Calculated properties

## tetragonal lanthanum silver silicide (LaAg<sub>2</sub>Si<sub>2</sub>) (space group I4/mmm, no. 139)
LAK results
remark: doubtful: it includes the strain energy of another functional's geometry
formation energy: -0.4 eV per atom

## tetragonal NNiSSc (space group P4/mmm, no. 123)
revTPSS results
formation energy: -0.8 eV per atom

## tetragonal tricalcium silicate (space group I4/mcm, no. 140)
HSE results
formation energy: -3.1 eV per atom
experiment: Ca3SiO5 (phase not stated): formation enthalpy -688.4 kcal/mol, or -3.317 eV/atom (298 K)

## monoclinic ClK<sub>2</sub>N<sub>2</sub> (space group C2/m, no. 12)
r²SCAN results
formation energy: -1.0 eV per atom

## orthorhombic zirconium copper silver germanide (Zr<sub>2</sub>Cu<sub>3</sub>AgGe<sub>4</sub>) (space group C222, no. 21)
PET-OMAD-S (machine-learned potential) results
formation energy: -0.3 eV per atom

## HfMo2Si3C6 (space group P3m1)
PET-OMat-S (machine-learned potential) results
formation energy: 0.1 eV per atom

## orthorhombic zirconium bismuth antimonide (Zr<sub>3</sub>Bi<sub>2</sub>Sb) (space group Cmcm, no. 63)
r2SCAN+SOC results
remark: doubtful: it includes the strain energy of another functional's geometry
formation energy: -0.6 eV per atom

## orthorhombic strontium magnesium selenide (Sr<sub>2</sub>MgSe<sub>3</sub>) (space group Immm, no. 71)
PET-OMat-S (machine-learned potential) results
formation energy: -1.7 eV per atom

## Ag2CdSnS4 (space group Ama2)
GGA-PBEsol results
formation energy: -0.3 eV per atom
experiment: Ag2CdSnS4 (phase not stated): formation enthalpy -0.4966 eV/atom (298 K)

## orthorhombic Mg<sub>2</sub>N<sub>4</sub>SiTi (space group Pmc2<sub>1</sub>, no. 26)
GGA-PBEsol results
formation energy: -1.3 eV per atom

## orthorhombic strontium pyroborate (space group Immm, no. 71)
PBEsol+D3 results
remark: doubtful: it includes the strain energy of another functional's geometry
formation energy: -2.8 eV per atom

## monoclinic manganese boride (Mn<sub>5</sub>B<sub>2</sub>) (space group C2/c, no. 15)
GGA-PBEsol results
formation energy: -0.3 eV per atom

## orthorhombic barium calcium zirconium oxide (BaCaZr<sub>2</sub>O<sub>6</sub>) (space group Amm2, no. 38)
GGA-PBEsol results
formation energy: -3.3 eV per atom

## rhombohedral chromium aluminum fluoride (CrAlF<sub>6</sub>) (space group R-3, no. 148)
r²SCAN results
remark: doubtful: it includes the strain energy of another functional's geometry
formation energy: -3.4 eV per atom

## triclinic C<sub>50</sub>H<sub>48</sub>N<sub>6</sub>Se<sub>2</sub> (space group P-1, no. 2)
rVV10 results
formation energy: 0.0 eV per atom

## tetragonal Au<sub>3</sub>PSe<sub>4</sub> (space group I-42m, no. 121)
HSE results
formation energy: 0.0 eV per atom